{"formula": "hexagonal magnesium rhodium silicide (Mg2RhSi)", "sg": "P63/mmc", "case": "(10-10)-oriented surface, thickness t = 10.8 Å", "xc": "HISS", "calculated energy gap [eV]": 0.00}
{"formula": "iron cobalt germanide (FeCo4Ge)", "case": "thin (100)-oriented layer, around 15 Å in thickness, indices relative to the ordered structure's axes, outermost Co exchanged for Pt", "xc": "DFT (r2SCAN)", "calculated energy gap [eV]": 0.00}
{"formula": "Ca4YIn5", "sg": "P4/mmm", "xc": "HISS", "calculated energy gap [eV]": 0.00}
{"formula": "cubic gold bismuth telluride (AuBiTe)", "sg": "P213", "case": "(001)-oriented surface, thickness t = 3.4 Å", "xc": "HSE12s", "calculated energy gap [eV]": 0.73}
{"formula": "cubic MnAuCuAl intermetallic", "sg": "F-43m", "xc": "DFT (PBEsol)", "calculated energy gap [eV]": 0.00}
{"formula": "orthorhombic gadolinium vanadium oxide (GdVO3)", "sg": "Pnma", "case": "(001)-oriented surface, thickness t = 7.9 Å", "xc": "hybrid DFT (HSE06)", "remark": "not the ground state; doubtful", "calculated energy gap [eV]": 2.12}
{"formula": "monoclinic Ca2LaYGa4Si2Ge2", "sg": "C2/m", "xc": "SG4", "calculated energy gap [eV]": 0.00}
{"formula": "orthorhombic cesium rubidium iodide (Cs2RbI3)", "sg": "Immm", "xc": "HSE12s", "calculated energy gap [eV]": 4.80}
{"formula": "AgCu9", "sg": "C2/m", "case": "(100) surface, 12.1 Å film", "xc": "DFT (PBEsol)", "calculated energy gap [eV]": 0.00}
{"formula": "SnHgS2", "sg": "P-1", "case": "(010) surface, 10.4 Å film", "xc": "HSEsol", "calculated energy gap [eV]": 0.00}
{"formula": "monoclinic vanadium niobium oxide (VNbO4)", "sg": "C2/c", "case": "(110)-oriented surface, thickness t = 8.8 Å", "xc": "HSE12", "calculated energy gap [eV]": 2.82}
{"formula": "Fr2NiCl6", "sg": "Fm-3m", "case": "(110) surface, 7.3 Å film", "xc": "hybrid DFT (HSE06)", "calculated energy gap [eV]": 2.23}
{"formula": "CoCl3", "sg": "R-3", "case": "sheet, 2 layers", "xc": "rev-vdW-DF2", "calculated energy gap [eV]": 1.12}
{"formula": "tetragonal silver cadmium aluminum oxide (AgCd2AlO4)", "sg": "I-42m", "case": "(100)-oriented surface, thickness t = 7.6 Å", "xc": "hybrid DFT (HSE06)", "calculated energy gap [eV]": 1.60}
{"formula": "ErMn2Si2", "sg": "I4/mmm", "xc": "PBEsol+DMFT", "remark": "4f levels left out", "calculated energy gap [eV]": 0.00}
{"formula": "orthorhombic MgScZr2 intermetallic", "sg": "Pmm2", "case": "(110)-oriented surface, thickness t = 5.1 Å", "xc": "hybrid DFT (HSE06)", "calculated energy gap [eV]": 0.00}
{"formula": "Pt2Al3", "sg": "P-3m1", "case": "(11-20) surface, 8.4 Å film", "xc": "hybrid DFT (HSE06)", "calculated energy gap [eV]": 0.00}
{"formula": "FeCoAl2", "sg": "Fm-3m", "case": "(110) surface, 4.0 Å film", "xc": "PBEsol+SOC", "calculated energy gap [eV]": 0.00}
{"formula": "Zr4CoPt", "sg": "P4/mcc", "xc": "HSE12+SOC", "calculated energy gap [eV]": 0.00}
{"formula": "tetragonal Sr4CaCdPNBi2", "sg": "P4mm", "xc": "rev-vdW-DF2", "calculated energy gap [eV]": 0.00}
{"formula": "rhombohedral sodium tantalum oxide (NaTaO3)", "sg": "R3c", "measured": "NaTaO3 (perovskite, Pnma): band gap = 4.0 eV (powder, solid-state synthesis at 850 °C)", "xc": "DD-RSH-CAM", "calculated energy gap [eV]": 5.40}
{"formula": "SrGa2Al", "sg": "Pnma", "case": "(001) surface, 5.7 Å film", "xc": "DFT (r2SCAN)", "calculated energy gap [eV]": 0.00}
{"formula": "tetragonal niobium nickel phosphide (Nb4NiP)", "sg": "P4/mcc", "case": "(101)-oriented surface, thickness t = 7.7 Å", "xc": "DFT (PBEsol)", "calculated energy gap [eV]": 0.00}
{"formula": "Cs3PtO4", "sg": "I4/mmm", "case": "(100) surface, 10.1 Å film", "xc": "hybrid DFT (HSE06)", "calculated energy gap [eV]": 0.00}
{"formula": "monoclinic cesium aluminum selenide (CsAlSe2)", "sg": "C2/c", "case": "(001)-oriented surface, thickness t = 16.6 Å", "xc": "hybrid DFT (HSE06)", "calculated energy gap [eV]": 3.53}
{"formula": "monoclinic Mg4Pt2Ga3 intermetallic", "sg": "C2/m", "xc": "hybrid DFT (HSE06)", "calculated energy gap [eV]": 0.00}
{"formula": "Ba2Sc2Sb2P", "sg": "I4/mmm", "case": "(100) surface, 12.3 Å film", "xc": "hybrid DFT (HSE06)", "calculated energy gap [eV]": 0.00}
{"formula": "Cs4TeHI", "sg": "I4mm", "case": "(100) surface, 14.1 Å film", "xc": "hybrid DFT (HSE06)", "calculated energy gap [eV]": 1.63}
{"formula": "(100)-oriented orthorhombic Cu2GeSSe2 surface", "sg": "Cmc21", "case": "thickness t = 5.8 Å", "xc": "hybrid DFT (HSE06)", "calculated energy gap [eV]": 1.87}
{"formula": "monoclinic cadmium mercury zinc telluride (CdHg2Zn2Te5)", "sg": "C2", "case": "(100)-oriented surface, thickness t = 15.0 Å", "xc": "hybrid DFT (HSE06)", "calculated energy gap [eV]": 1.67}
{"formula": "monoclinic Hf3Zr2S4Se6", "sg": "Cm", "case": "atomically thin sheet, layer count 1", "xc": "r2SCAN+D3(BJ)+SOC", "calculated energy gap [eV]": 0.89}
{"formula": "Ca3Pd2Sn3", "sg": "C2/m", "case": "(010) surface, 11.5 Å film", "xc": "BEEF-vdW", "calculated energy gap [eV]": 0.00}